Simulation summary

compound & space group & system & method & remark & result \\
\hline
rhombohedral PbGe$_3$Te$_4$ & R3m, No. 160 & 1 GPa & DFT-PBEsol & - & calculated minimum direct band gap 0.429 eV \\
trigonal TiPt$_2$SSe$_5$ & P3m1, No. 156 & - & rev-vdW-DF2 & - & ΔH$_f$ -0.63 eV per atom \\
Hg6S5Se & P31m & - & DFT-r2SCAN & doubtful & ΔH$_f$ -0.20 eV per atom \\
hexagonal WTa$_3$Se$_8$ & P$\bar{6}$m2, No. 187 & - & SCAN & - & D(E) averaged from about 0.4 eV below to about 0.4 eV above E$_F$ 0.494 states/eV per atom \\